{"formula": "NbPtCu₃Ni", "sg": "#160", "xc": "DFT (r2SCAN)", "energy of mixing from NbPtCu4 and NbPtNi4 in the F-43m structure [meV/atom]": -6.223}